We ran r2SCAN+rVV10 on In on S's site in free-standing monolayer 2H-WS2 (remark: such values missed their lab check) and found that its transition level above valence band (+1/0) is 0.64 eV, its transition level below conduction band (+1/0) is 1.34 eV, its transition level relative to the vacuum level (+1/0) is -5.31 eV, its transition level above valence band (0/-1) is 1.72 eV, its transition level below conduction band (0/-1) is 0.25 eV and its transition level relative to the vacuum level (0/-1) is -4.23 eV.
We ran transition-state theory with Eckart tunneling on PBE0-D3(BJ)//ωB97X-D3(BJ) (ωB97X-V for some structures) on the homogeneous gas-phase silylation step MoOCl<sub>4</sub> + SiHCl<sub>3</sub> → MoO(SiCl<sub>3</sub>)Cl<sub>3</sub> + HCl (remark: not checked against measurements) and found that its log10 of the rate constant in cm³ molecule⁻¹ s⁻¹ (100 °C, high-pressure limit) is -32.0, its log10 of the rate constant in cm³ molecule⁻¹ s⁻¹ (200 °C, high-pressure limit) is -28.4, its log10 of the rate constant in cm³ molecule⁻¹ s⁻¹ (300 °C, high-pressure limit) is -26.1 and its log10 of the rate constant in cm³ molecule⁻¹ s⁻¹ (400 °C, high-pressure limit) is -24.4.
We ran r2SCAN on L21 Ni<sub>2</sub>CuSn (remark: the lattice has imaginary phonons at 295 K in one or more functionals) and found that its lattice constant a is 5.915 Å. As measured, Ni2CuSn (Fm-3m) has a = 5.934 Å (D0_3).
When an In atom (with a share of the trapped electrons; neighbours O at 2.09 and 2.35 Å; nearest metal Zn at 2.77 Å; 1.39 Å from the defect) at an O vacancy (charge 0; the missing O was bonded to 2 In and 2 Zn; nearest metals In at 1.4 Å, Zn at 1.8 Å, In at 2.4 Å, Zn at 2.8 Å and In at 3.8 Å) in glassy InGaZnO<sub>4</sub> is calculated with HSE06 on r2SCAN geometries (remark: such values missed their lab check, which had only other elements; a learned potential made the glass), the quadrupole coupling C_Q of ¹¹⁵In is -612 MHz and the field-gradient asymmetry η is 0.47.
We ran PBE0-D3(BJ)//ωB97X-D3(BJ) on gaseous Ru(OH)3⁻ (singlet, anion of: trihydroxoruthenium) (remark: a ground state's spin is unsure) and found that its electronic energy of the triplet relative to the singlet is 0.05 eV and its electronic energy of the quintet relative to the singlet is 0.28 eV.
When a surface O atom (bonded to Si, and to Ga of the adsorbate; 0.4 Å below the adsorbate-free surface's top heavy atom) beside the adsorbed product of the step Ga-O-H* + HfCl4 → Ga-O-HfCl3* + HCl (earlier: GaMe3 binds at O-H and loses Me as CH4, then H2O replaces the grafted group's Me with OH, releasing CH4 (twice)) on low-cristobalite SiO<sub>2</sub> (101) facet terminated by single silanols at 4.9/nm² (coverage = 0.61/nm2) is calculated with r2SCAN on r2SCAN+rVV10 geometries (remark: the product may have lower forms), the Bader charge of O (ground state) is -1.47 e and the Bader charge of O (with the core hole, counting its charge) is -0.82 e.
When the Mn<sub>Hf</sub> defect in monoclinic HZO in Pc, No. 7 (μ<sub>tot</sub>(q = -1) = 4 μB, μ<sub>tot</sub>(q = -2) = 5 μB) is calculated with HISS (remark: the host also self-traps holes; such values missed their lab check), the emission width at 0 K (hole capture at charge -2) is 0.58 eV.
When the V + Fe system (two neutral atoms in free space) (unrestricted formalism, lowest electronic state obtained) is calculated with scalar-relativistic MP2 (remark: less sure, as one determinant describes the pair poorly; unlike r2SCAN's), the net number of unpaired spins (1.5 Å apart) is 3 and the net number of unpaired spins (1.6 Å apart) is 3.
We ran LDA on Pca2₁ ZrO<sub>2</sub> with 9.38% Ba on cation sites, compensated by vacancies on 4.69% of O sites (fully relaxed (zero stress), one Zr<sub>29</sub>Ba<sub>3</sub>O<sub>61</sub> SQS realization, single ferroelectric domain, Voigt axes 1 ∥ long lattice vector and 3 ∥ P counted from fluorite) (remark: not checked against measurements; the polar phase is strongly distorted) and found that its elastic constant C44 is 71 GPa, its elastic constant C55 is 43 GPa and its elastic constant C66 is 59 GPa.
We ran rev-vdW-DF2 on the reaction Ti(C6H6)2(g) + 1/2 [AlI3]2(g) + 3/2 H2(g) → TiAl(s) + 2 C6H6(g) + 3 HI(g) (remark: this method missed its lab check, putting depositions too far uphill) and found that its electronic reaction energy is 2.51 eV, its reaction free energy with each gas at 1 bar (200 °C) is 1.05 eV, its reaction free energy with each gas at 1 bar (300 °C) is 0.76 eV and its reaction free energy with each gas at 1 bar (400 °C) is 0.48 eV.
We ran PBEsol on perovskite SrTiO<sub>3</sub> with 1 In substituting for Ti and 1 H interstitial per 8 formula units (most favorable arrangement found, cell and ions relaxed, space group P1, referred to pseudo-cubic axes a ≤ b ≤ c) (remark: not checked against measurements; the cell is polar, so this may be a frozen ferroelectric's response; omits the quantum motion that keeps real SrTiO3 non-polar; includes local shifts around the defects) and found that its ionic polarization from formal charges is 16.4 μC/cm².
When gaseous SeCl(SH) (name: chloro(sulfanyl)selenium) is calculated with binary-encounter-Bethe (BEB) theory on Hartree-Fock orbitals with an ωB97M-V threshold (remark: not checked against measurements), the total electron-impact ionization cross section at 10 eV is 0.139 Å², the total electron-impact ionization cross section at 12 eV is 0.702 Å², the total electron-impact ionization cross section at 15 eV is 2.17 Å², the total electron-impact ionization cross section at 20 eV is 4.95 Å², the total electron-impact ionization cross section at 30 eV is 8.33 Å² and the total electron-impact ionization cross section at 50 eV is 10.8 Å².
We ran transition-state theory on r2SCAN+rVV10 on the reaction Mo(PhEt)2 → Mo(PhEt)* + PhEt (Mo(PhEt)2 = bis(ethylbenzene)molybdenum) on a-Ta<sub>2</sub>O<sub>5</sub> with an OH site density of 4.7 sites/nm² (10 Pa gas pressure, 1.27 nm² cell) (remark: this method missed its lab check on sticking probabilities; a lower path may exist; crowded by its periodic images; from a constrained structure, not a true saddle; one patch of a glass that a learned potential made; the slab has a lower form; with estimated vibrations) and found that its log10 of the prefactor of the reaction from the adsorbed state in s⁻¹ (250 °C) is 12.5 and its log10 of the rate constant of the reaction from the adsorbed state in s⁻¹ (250 °C) is -11.7.
We ran LC-ωPBE-D3(BJ)/SMD//B3LYP-D4 on the aqueous cleavage of the Si-As bond of Si(OH)3-AsH2 (a cluster model of arsenic-doped silicon) by HF (3 additional explicit water molecules, 1 M etchant, associative mechanism) (remark: this method missed its lab check) and found that its Gibbs energy barrier at 25 °C (largest rise from the reactants or any minimum reached first) is 65.3 kJ/mol and its log10 of the Eyring rate per bond in s⁻¹ (25 °C, 1 mol/L of etchant) is 1.4.
When polar orthorhombic (Pca21) HfO2 with Be on 3.12% of the cation sites and compensating vacancies on 1.56% of the O sites ((001) film at +2% biaxial strain, one quasi-random Hf31BeO63 cell, single domain, axis 1 the long one and 3 along the polarization as counted from fluorite) is calculated with LDA (remark: not checked against measurements), the elastic constant C44 is 86 GPa, the elastic constant C55 is 76 GPa and the elastic constant C66 is 112 GPa.
We ran r2SCAN on an O atom (bonded to 3 In and 1 Ga; 3.41 Å from the defect) at interstitial H (charge -1; as H on metal; nearest metals In at 1.8 Å, In at 2.0 Å, In at 2.4 Å, In at 3.2 Å and In at 3.6 Å) in amorphous In-Ga-Zn-O (In:Ga:Zn = 4:1:1) (remark: such values missed their lab check; a learned potential made the glass; the structure isn't a minimum in HSE06; usually not the lowest form at this charge; includes a lasting rearrangement of the glass) and found that its quadrupole coupling C_Q of ¹⁷O is 1.89 MHz and its field-gradient asymmetry η is 0.80.
When adsorbed CH<sub>2</sub>CHOH on Ru(0001) is calculated with detailed balance with unit sticking on rev-vdW-DF2 (remark: this method missed its lab check on binding energies), the log10 of the desorption rate constant in s⁻¹ (200 °C) is 1.7, the log10 of the desorption rate constant in s⁻¹ (300 °C) is 4.5 and the log10 of the desorption rate constant in s⁻¹ (400 °C) is 6.5.
When wurtzite ZnO with Mg on 50% of the cation sites ((0001) film at -1% biaxial strain, one quasi-random Zn24Mg24O48 cell, uniform polarization reversal through the layered hexagonal structure) is calculated with LDA, the spontaneous polarization (half the charge switched along c) is 87.4 μC/cm².
We ran ωB97M-V//ωB97X-D3(BJ) on gaseous SbOBr3 (name: tribromooxoantimony) (remark: not checked against measurements) and found that its vertical ionization energy is 10.34 eV, its adiabatic ionization energy is 9.71 eV, its vertical electron affinity is 2.15 eV, its adiabatic electron affinity is 3.20 eV and its anion vertical detachment energy is 4.08 eV.
We ran LAK + Boltzmann transport with a constant mean free path on orthorhombic YIrGe<sub>2</sub> in Immm, No. 71 (crystal structure from r²SCAN, cell edges a, b, c in order of increasing length) (remark: the same calculation in r2SCAN missed its lab check; so anisotropic that a polycrystal's value can lie far from the mean) and found that its ordinary weak-field Hall coefficient at 295 K (negative if electron-like) (field along a) is -24.5 ×10⁻¹⁰ m³/C, its ordinary weak-field Hall coefficient at 295 K (negative if electron-like) (field along b) is 4.71 ×10⁻¹⁰ m³/C, its ordinary weak-field Hall coefficient at 295 K (negative if electron-like) (field along c) is 3.95 ×10⁻¹⁰ m³/C and its ordinary weak-field Hall coefficient at 295 K (negative if electron-like) (averaged over directions) is -5.27 ×10⁻¹⁰ m³/C.
We ran LDA on r2SCAN+rVV10 geometries on a free-standing HfO<sub>2</sub> slab (parent phase: polar orthorhombic Pca21, orientation: (001), cation layers: 6) (polar axis c, 1×2 cell, with 2 × (OH⁻ added on the positive face and H⁺ added on the negative face), doped with 1 La for Hf and 1 interstitial H per 52 Å² cell, dopants in the outermost cation layer at the polarization's negative face) (remark: not checked against measurements; sensitive to the arrangement of H) and found that its change on doping in the vacuum-level step (polarization's positive face minus polarization's negative face) is 0.46 eV.
When substitutional N on the O site in amorphous In-Ga-O (In:Ga = 1:5) (site: O, original bonds: O–Ga 1.87 Å, O–Ga 1.91 Å, O–Ga 1.92 Å) is calculated with r2SCAN (remark: a learned potential made the glass; not checked against measurements, and a related check on crystals missed; one site in one model), the transition level above valence band (+1/-1) is 1.58 eV.
When the Ga + Ir system (two neutral atoms in free space) (state: lowest found, energy reference: free atoms) is calculated with scalar-relativistic CCSD(T) (remark: not checked against measurements; lacks spin-orbit coupling, which matters here), the interaction energy (1 Å apart) is 178.4 eV, the interaction energy (1.1 Å apart) is 111.5 eV, the interaction energy (1.2 Å apart) is 69.87 eV, the interaction energy (1.3 Å apart) is 43.35 eV, the interaction energy (1.4 Å apart) is 26.30 eV and the interaction energy (1.5 Å apart) is 15.32 eV.
We ran PBEsol + harmonic transition-state theory on rescaled r2SCAN geometries and vibrations on hydrogen diffusing interstitially in tetragonal niobium trialuminide in I4/mmm, No. 139 (in the (001) plane, along the overall fastest direction, excluding tunneling, 1 bar H<sub>2</sub> atmosphere, hypothetical dilute solution without compound formation) (remark: not checked against measurements) and found that its log10 of the permeability in atoms/(m s) (100 °C) is 7.2, its log10 of the permeability in atoms/(m s) (400 °C) is 12.6 and its log10 of the permeability in atoms/(m s) (800 °C) is 15.1.
When a peroxide O-O bond arising from self-trapping of holes (net charge +2) in amorphous In-Ga-Zn-O with [In]:[Ga]:[Zn] = 1:2:1 (within a few Å of an O site at the valence band maximum, originally coordinated to three Zn atoms at 1.89, 1.92 and 1.94 Å, Fermi level at the CBM, referenced to the defect-free film) is calculated with HISS (remark: a learned potential made the glass; not checked against measurements, and a related check on crystals missed; one site in one model; includes a lasting rearrangement of the glass), the formation energy (charge +2) is 5.09 eV.
We ran ωB97M-V//r2SCAN+rVV10 on the etch step *GaCl + Cl2(g) → *GaCl-Cl + Cl (on 1 N) (Cl2 splitting its Cl-Cl bond; once the site has reacted with 1 Cl2) on bare GaN(10-10) surface (0.99 nm^2 surface supercell) (remark: not checked against measurements) and found that its adsorption energy before reaction (negative if bound) is -0.35 eV.
When the gas-phase dissociation (SiMe2O)3 → C5H15O3Si3 (SMILES C[Si]1O[Si](C)(C)O[Si](C)(C)O1) + CH3 (parent molecule: hexamethylcyclotrisiloxane) is calculated with r2SCAN-D4//ωB97X-D3(BJ) (remark: not checked against measurements), the bond dissociation energy at 0 K is 3.77 eV.
We ran rev-vdW-DF2 on the elementary step SiHOC(CH<sub>3</sub>)(CHC(CH<sub>3</sub>)(O))(ads) → acac(ads) + SiH(ads) on the Cu(111) surface (acac: acetylacetonate) (remark: not checked against measurements) and found that its reaction energy (each species adsorbed separately) is 0.58 eV.
When benzaldehyde adsorbed on bare W(110) (coverage 0.88 per nm², intact) is calculated with vdW-DF2 (remark: the same calculation in r2SCAN+rVV10 missed its lab check), the adsorption energy (negative if bound) is -1.88 eV.
We ran PBEsol on monoclinic P21/c ZrO<sub>2</sub> with 12.5% cation-site Gd doping and 3.12% of O sites vacant for charge compensation (0 GPa, Zr<sub>28</sub>Gd<sub>4</sub>O<sub>62</sub> quasirandom supercell, single configuration) (remark: not checked against measurements) and found that its shortest edge of the pseudocubic cell is 5.180 Å, its middle edge of the pseudocubic cell is 5.234 Å and its longest edge of the pseudocubic cell is 5.330 Å.
We ran transition-state theory on optB88-vdW//r2SCAN+rVV10 on the reaction [C2H3O2]* + Ru(tmm)(CO)3 → [C2H3O2]Ru(tmm)(CO)2* + CO (Ru(tmm)(CO)3 = tricarbonyl(trimethylenemethane)ruthenium) at a full inhibitor layer of acetic acid (bound by AcOH + NH2* → C2H3O2* + NH3; 4.3 per nm²) on amorphous Si3N4 with 4.3 NH2 and 4.3 NH per nm² (1.16 nm² cell, gas at 10 Pa) (remark: not checked against measurements; an unconfirmed saddle; its edge-sharing tetrahedra may be unusually reactive; one patch of a glass that a learned potential made; the slab has a lower form; with estimated vibrations) and found that its log10 of the net rate per site in s⁻¹, ignoring competing reactions (150 °C) is -13.4, its log10 of the net rate per site in s⁻¹, ignoring competing reactions (250 °C) is -10.9 and its log10 of the net rate per site in s⁻¹, ignoring competing reactions (350 °C) is -9.1.
When the aqueous [MoO<sub>2</sub>(C<sub>6</sub>H<sub>4</sub>O<sub>2</sub>)(OH)(H<sub>2</sub>O)]⁻ ion (distorted octahedral, singlet, ligand bound by 2 phenolic O; ligand, in any protonation state: catecholate) is calculated with ωB97M-V/SMD//B3LYP-D4 with no outer waters, the HOMO energy is -7.719 eV, the LUMO energy (may be a diffuse state) is 0.266 eV, the continuum solvation energy is -265.7 kJ/mol and the dipole moment (about the center of mass) is 8.28 D.